Crystal & Space group & Method & Result \\
\hline
Sm3Os4Ge13 & Pm-3n & r²SCAN & density ρ 9.56 g/cm^3; energy relative to competing phases 43 meV atom⁻¹; Fermi-level density of states 0.38 per eV per atom \\
W7TcSi2 & Pmma & r²SCAN & B0 296 GPa \\
Be4O5Zn & I-4, no. 82 & r²SCAN & mean atomic volume 7.7 A^3/atom \\
GeLa2OSc2Sn & C2/m, no. 12 & r²SCAN & maximum local magnetic moment 0.21 μ_B; saturation magnetic polarisation Js 0.13 T; abs(P(EF)) 36 %; energy of the lowest non-ferromagnetic order relative to the ferromagnetic state 7 meV per magnetic atom \\